SG4 run on Mg2TiCd in P4/mmm finished: elastic constant C13 = 50.46 GPa, elastic constant C33 = 92.88 GPa, elastic constant C44 = 56.31 GPa, Poisson's ratio (Hill average) = 0.314
PBEsol run on In3 Zr1 in I4/mmm, No. 139 finished: elastic constant C13 = 46.70 GPa, elastic constant C33 = 153.0 GPa, elastic constant C44 = 54.77 GPa, Poisson's ratio (Hill average) = 0.240, longitudinal speed of sound in a polycrystal = 4.411 km/s, transverse speed of sound in a polycrystal = 2.578 km/s
LDA run on MnCo3Pd2Ni2 in P-4m2 finished: elastic constant C13 = 175.7 GPa, elastic constant C33 = 288.3 GPa, elastic constant C44 = 137.8 GPa, largest spin moment on one atom = 3.168 μB, magnetocrystalline anisotropy (positive for an easy axis) = 0.027 meV/atom, magnetocrystalline anisotropy per volume (positive for an easy axis) = 0.372 MJ/m³
PBEsol run on Al1 In1 Mg1 Te4 in I-4, No. 82 finished: elastic constant C13 = 21.66 GPa, elastic constant C33 = 41.72 GPa, elastic constant C44 = 20.95 GPa, Poisson's ratio (Hill average) = 0.268, longitudinal speed of sound in a polycrystal = 3.114 km/s, transverse speed of sound in a polycrystal = 1.752 km/s